First-principles data

We ran r²SCAN+U on NaPr2MnTi2O9 (P1) and found that its volume is 12 Å³/atom.

When Gd3Pd4Si4 (Immm) is calculated with r²SCAN+rVV10, the volume is 19 Å³/atom.